First-principles data

- Al(CH3)Cl2 adsorbed on Al-terminated RuAl(100): optB88-vdW//rev-vdW-DF2 (remark: the same calculation in rev-vdW-DF2 missed its lab check on binding energies) harmonic free energy of adsorption at 10 Pa and 200 °C -0.87 eV, harmonic free energy of adsorption at 10 Pa and 300 °C -0.60 eV, harmonic free energy of adsorption at 10 Pa and 400 °C -0.33 eV
- rutile SnO2, O-site S, charge 0, atom: Sn with 5 O at 1.94 to 2.12 Å and 1 S at 2.31 Å, 2.3 Å from the defect: HSE06 ΔSCF on r2SCAN geometries (remark: such values missed their lab check, which had only other elements) Sn 3d BE shift vs. pristine crystal -0.06 eV
- reaction Mo(CH2CHCH2)Cp(CO)2* → Mo(CH2CHCH)Cp(CO)2* + H* on Mo(110) precovered with 4.6 H per nm², surface cell area 1.75 nm²: r2SCAN+rVV10//rev-vdW-DF2 (remark: the same calculation in rev-vdW-DF2 missed its lab check on clean surfaces' barriers) TS energy vs. gas-phase reactant -5.16 eV, TS energy shift, covered minus clean surface, gas-referenced -0.32 eV
- amorphous indium gallium oxide with an atomic In:Ga ratio of 1:5, O atom (bonded to 2 In and 1 Ga; 2.65 Å from the defect) at an O vacancy (charge +2; the missing O was bonded to 3 Ga; nearest metals Ga at 2.0 Å, Ga at 2.2 Å, Ga at 2.3 Å, Ga at 3.2 Å and Ga at 3.9 Å): r2SCAN (remark: such values missed their lab check; a learned potential made the glass) nuclear quadrupole coupling constant C_Q of ¹⁷O 5.52 MHz, asymmetry parameter η of the electric field gradient tensor 0.54
- 3C-SiC (space group F-43m, #216), Si-site Au, uncharged, 3 unpaired e⁻: HSE06 (partly with r2SCAN force constants) + T-matrix and Boltzmann transport (remark: the same calculation in r2SCAN missed its lab check; leaves out scattering by the defect's spin or reorientation; rough, as it's largely extrapolated to long waves; from a small supercell, whose images affect the defect strongly) lattice part of the thermal conductivity at 300 K with 1 × 10²¹ defects per cm³ 43.9 W/(m·K)
- F occupying the oxygen site in amorphous 2:3:1 In-Ga-Zn oxide, O site, original bond lengths Ga–O 1.91 Å, Zn–O 1.95 and 1.98 Å, In–O 2.20 Å: DD-PBE0 (remark: a learned potential made the glass; not checked against measurements; one site in one model; a lower form of another sort isn't counted) O vacancy filling energy relative to ½F2 (q = 0 empty, q = +1 filled, EF at the CBM, negative if exothermic) -2.93 eV, O vacancy filling energy relative to ½F2 (q = +2 empty, q = +1 filled, EF at the CBM, negative if exothermic) -4.83 eV
- wurtzite CdSe, Se-site P: DD-RSH-CAM (remark: spin-orbit coupling matters here, and is left out; a lower state may be missing; a charge may not be stable; this method missed its lab check) E(0/+) - E_VBM 0.57 eV, E_CBM - E(0/+) 1.54 eV, E(-/0) - E_VBM 0.75 eV, E_CBM - E(-/0) 1.35 eV [experiment: CdSe (P63mc): defect level above the valence band 120 meV (for P, acceptor)]
- bare W(110), Al atom (in C4H10AlO; bonded to O and C, and to 2 W of the surface) of reacted AlMe2(OiPr) (split into C4H10AlO (on W) and CH3 (on W)), coverage 0.88 per nm²: PBEsol ΔSCF on r2SCAN+rVV10 geometries (remark: its lab check passed, but had no case like this; its calibration, in a metal, may not carry over; other products may be lower) Al 2p3/2 binding energy (referenced to the Fermi level, calibrated to one measured line) 72.65 eV
- GaCl3 on clean Co(0001), intact molecule, surface coverage 1.19 nm^-2: r2SCAN+rVV10 (remark: at best metastable, as a reacted form is lower in r2SCAN+rVV10) shortest Cl-Co bond length between adsorbate and surface 2.54 Å, shortest Ga-Co bond length between adsorbate and surface 2.25 Å, largest change in Ga-Cl bond length on adsorption 0.171 Å
- formation of [Sb(C6H6O7)(OH)] from [Sb(OH)3] and C6H8O7 in aqueous solution with release of 2 H2O, ligand, in any protonation state: citrate: ωB97M-V/C-PCM//B3LYP-D4 with no outer waters (remark: not checked against measurements, and ωB97M-V/SMD's mean absolute error on binding constants is 8.1 log units) log10(Keq) at T = 25 °C 5.1
- perovskite-type SrTiO3 in which barium replaces 4 of the strontium atoms in 8 formula units, one quasi-random cell, (111) film at +2% biaxial strain, space group Cc, pseudocubic axes a ≤ b ≤ c, single domain at 0 K and fixed strain: r2SCAN+rVV10 with PBEsol's Born charges and ε∞ (remark: this method missed its lab check; for one orientation of the dopants; the cell is polar, so this may be a frozen ferroelectric's response; omits the quantum motion that keeps real SrTiO3 non-polar) secant permittivity along the film normal between ±1 MV/cm 54.4, induced polarization along the film normal at E = 1 MV/cm (stiffer bias polarity) 4.72 μC/cm², volumetric energy storage density (ESD) at 1 MV/cm across the film thickness in the stiffer bias polarity 2.37 J/cm³
- NiAl (space group Pm-3m), Hf migration by the vacancy mechanism, on Al's site, paired with a vacancy of Al: PBEsol on r2SCAN geometries (remark: not checked against measurements; an upper bound; activation energies built on it missed their lab check) migration barrier in all three dimensions 2.14 eV, highest saddle-point energy for solute jumps, relative to the most stable solute–vacancy pair 1.42 eV
- Zn(C2H5)(acac) adsorbed on Ir(111), acac: acetylacetonate: optB88-vdW//rev-vdW-DF2 (remark: the same calculation in rev-vdW-DF2 missed its lab check) adsorption energy E_ads (negative = bound) -2.51 eV, ΔE_form (ref. Zn(s), CH4(g), H2O(g), H2(g)) 4.27 eV
- w-Al0.75Sc0.25N:La with La at 8.33% of cation sites, film orientation (0001), 0% biaxial strain, Al32Sc12La4N48 simulation cell, one quasi-random structure: r2SCAN+rVV10 cell volume per cation 23.90 Å^3, lattice parameter ratio c/a 1.547, ū (cell-averaged internal parameter) 0.3932, mean of the two in-plane normal stresses (positive in tension) 0.0 GPa
- gas-phase oxygen transfer MoCp2 + N2O → MoOCp2 + N2: PBE0-D3(BJ)//ωB97X-D3(BJ) (remark: the same calculation in ωB97M-V missed its lab check on transition metals' reaction enthalpies) heat of reaction ΔH at 298 K -303.3 kJ mol⁻¹
- amorphous In-Ga-Zn-O (In:Ga:Zn = 5:1:3), O atom (of a hydroxyl; neighbours In at 2.18 Å (which has 6 O), In at 2.19 Å (6 O), In at 2.27 Å (5 O); H at 0.984 Å; 0.98 Å from the defect) at interstitial H (charge +1; as a hydroxyl; nearest metals In at 2.3 Å, In at 2.5 Å, In at 2.6 Å, Ga at 2.6 Å and In at 3.2 Å): HSE06 on r2SCAN geometries (remark: such values missed their lab check; a learned potential made the glass) nuclear quadrupole coupling constant C_Q of ¹⁷O -4.89 MHz, asymmetry parameter η of the electric field gradient tensor 0.43